Computed values

| compound | system | method | remark | coating thickness t (highest atom of the surface before coating to highest atom of the monolayer, H ignored) [Å] |
|---|---|---|---|---|
| bare Ir(111) substrate | ordered monolayer of the alkyne C12H5F17 (R-C≡CH → RCC* + ½ H2, R = 1H,1H,2H,2H-perfluorodecyl), coverage 2.24 molecules nm⁻², 1 per surface cell | rev-vdW-DF2 | this kind of calculation missed its lab check | 10.4 |
| bare Ni(111) | ordered monolayer of the thiol C6H6S (R-SH → RS* + ½ H2, R = phenyl), 3.85 molecules per nm², 2 per cell | rev-vdW-DF2 | this kind of calculation missed its lab check; a ring has leant over, and binds through its carbons | 4.7 |